First-principles data

| formula | system | functional | remark | result |
|---|---|---|---|---|
| clean α-Al₂O₃(0001) surface | I atom (in I3Ti; bonded to Ti, and to Al of the surface; one of 3 alike) of reacted TiI4 (split into I3Ti (on Al and O) and I (on Al)), coverage = 0.73/nm2 | r²SCAN+rVV10 | other products may be lower | r(I-Ti) 2.86 Å; I(adsorbate)-Al(surface) bond distance 2.60 Å; z coordinate relative to the highest non-hydrogen atom of the slab without adsorbate 2.9 Å |
| clean (001)-oriented C54 TiSi₂ surface | I atom (bonded to Ti of the surface; one of 2 alike) of reacted SiH2I2 (split into SiH2 (on Si and Ti) and 2 × I (on Ti)), coverage = 0.64/nm2 | r²SCAN+rVV10 | the thin slab distorts; the surface is metastable, as it has a lower form; other products may be lower | I(adsorbate)-Ti(surface) bond distance 2.65 Å; z coordinate relative to the highest non-hydrogen atom of the slab without adsorbate 2.7 Å |